First-principles data

Calculations on a Ga atom (bonded to 5 O; 3.36 Å from the defect) at interstitial H (charge -1; as H on metal; nearest metals Zn at 1.6 Å, Zn at 2.0 Å, Zn at 2.6 Å, Ga at 3.1 Å and Ga at 3.2 Å) in InGaZnO₄ (amorphous, low density, 5.53 g/cm³) with DFT (r2SCAN) (remark: such values missed their lab check; a learned potential made the glass; usually not the lowest form at this charge) yield a gallium-71 quadrupolar coupling C_Q of 20.7 MHz and a η_Q of 0.58.